rhombohedral RhSiTe3 (R-3); r²SCAN+rVV10; mean Bader charge on rhodium atoms: -0.11 e; mean Bader charge on silicon atoms: 0.51 e; mean Bader charge on tellurium atoms: -0.13 e
Fe3GaB (C2/m); r²SCAN; elastic modulus c44: 59.5 GPa; elastic modulus c55: 66.9 GPa; elastic modulus c66: 122 GPa; elastic modulus c15: -18.8 GPa; elastic modulus c25: 7.1 GPa; elastic modulus c35: -3.1 GPa
K4NaNi3F12 (Im-3m); r²SCAN+U; avg. Bader vol. (K): 17.7 Å^3; avg. Bader vol. (Na): 7.0 Å^3; avg. Bader vol. (Ni): 8.1 Å^3; avg. Bader vol. (F): 13.5 Å^3
triclinic C8H9BrF3NO (P1); r²SCAN+rVV10; ΔH_f: -0.47 eV per atom
orthorhombic TiPd6Cu5 (Cmmm); r²SCAN; Ti 3d PDOS at E_F (states/eV/Ti atom): 0.66; Pd 4d PDOS at E_F (states/eV/Pd atom): 0.18; Cu 3d PDOS at E_F (states/eV/Cu atom): 0.13
V4Ru5In (P4/mmm); r²SCAN; number of 3d electrons per vanadium atom in filled states: 3.8; mean energy of the filled vanadium 3d states measured from the Fermi level: -2.90 eV; number of 4d electrons per ruthenium atom in filled states: 7.3; mean energy of the filled ruthenium 4d states measured from the Fermi level: -3.42 eV; number of 5s electrons per indium atom in filled states: 1.0; mean energy of the filled indium 5s states measured from the Fermi level: -7.08 eV
SrRuO3 (Pnma); r²SCAN; density of states at the Fermi level: 0.24 per eV per atom
C14H14N2Na2O5 (Pc); r²SCAN+rVV10; compression modulus: 18 GPa
tetragonal MgTiN2 (I41/amd); r²SCAN; effective mass of electrons in the (001) plane: 0.23 m0; conduction-band effective mass along c: 2.3 m0
Hg2GeSe (Pmn21); r²SCAN+rVV10; density of states at the Fermi level: 0.15 per eV per atom
YPdTl (P-62m); r²SCAN; calculated E_g^SOC: 0.00 eV
tetragonal CaAu2GaAl (I-4m2); r²SCAN; number of 5d electrons per gold atom in filled states: 9.6; mean energy of the filled gold 5d states measured from the Fermi level: -5.36 eV; number of 4s electrons per gallium atom in filled states: 1.3; mean energy of the filled gallium 4s states measured from the Fermi level: -6.58 eV; number of 4p electrons per gallium atom in filled states: 2.5; mean energy of the filled gallium 4p states measured from the Fermi level: -3.59 eV
monoclinic BiSe2 (C2/m); r²SCAN+rVV10; elastic modulus c11: 58.8 GPa; elastic modulus c12: 26.5 GPa; elastic modulus c13: 15.7 GPa; elastic modulus c22: 64.4 GPa; elastic modulus c23: 12.9 GPa; elastic modulus c33: 66.4 GPa
monoclinic La2Rh2Al (C2/c); r²SCAN; mean Bader charge on lanthanum atoms: 1.31 e; mean Bader charge on rhodium atoms: -1.78 e; mean Bader charge on aluminum atoms: 0.94 e
trigonal Sc3N2 (P-3m1); r²SCAN; interband contribution to ε_2 at 3 eV: 3.9; interband contribution to ε_2 at 5 eV: 7.7
orthorhombic La3Tl5 (Cmcm); r²SCAN; mean Bader charge on lanthanum atoms: 1.39 e; mean Bader charge on thallium atoms: -0.83 e